Crystal	Space group	Case	Theory	Mean outward shift of the defect site's first shell of neighbours [Å]	Largest shift of a host atom [Å]
Pd3In2S2	R-3m	neutral point defect V_S, 28 atoms/cell	r²SCAN	0.010	0.206
La2Ru3RhGe4	P-4m2	neutral point defect V_Ge (next to 1 Ge, 2 Rh and 2 Ru), 30 atoms/cell	r²SCAN	-0.054	0.098
KVS2O8	C2/m	neutral point defect Vac_O (site 3 of 3), 36 atoms/cell	r²SCAN	-0.338	0.603
LaAlGe	P6_3/mmc	neutral point defect Al_Ge, 48 atoms/cell	r²SCAN	0.006	0.059
In4Al3Sb7	Cm	neutral point defect V_Al (site 1 of 3), 42 atoms/cell	r²SCAN	-0.256	0.305
MgPt12Ga3	P4/mmm	neutral point defect V_Ga (site 1 of 2), 32 atoms/cell	r²SCAN	-0.021	0.081
CdHgZn5Te7	R3m	neutral point defect V_Zn (site 1 of 5), 42 atoms/cell	r²SCAN	-0.103	0.148
Ti2Ta3Ge3	P6_3/mcm	neutral point defect V_Ti, 32 atoms/cell	r²SCAN	-0.074	0.089
Li2PbGeSe4	I-42m	neutral point defect Se_Pb, 32 atoms/cell	PBEsol	-0.001	0.275
Nb2WSi6	C222	neutral point defect Nb_W, 36 atoms/cell	r²SCAN	0.013	0.015
HfTa5C6	P-3m1	neutral Ta-on-Hf antisite, 48-atom cell	r²SCAN	-0.036	0.037
KLaTi2O6	Imm2	neutral point defect La_K, 40 atoms/cell	r²SCAN	-0.080	0.118
Cd2ZnS3	Pmn2_1	neutral point defect V_Cd (site 2 of 2), 24 atoms/cell	r²SCAN	-0.047	0.125
Y3Ag2Si4	C2/m	neutral point defect V_Y (site 1 of 2), 27 atoms/cell	r²SCAN	-0.049	0.197
HfTiSi4	F222	neutral point defect Ti_Hf, 36 atoms/cell	r²SCAN	-0.050	0.061
TaNb2MoCo12	I4mm	neutral point defect V_Nb (site 1 of 2), 32 atoms/cell	r²SCAN	-0.112	0.131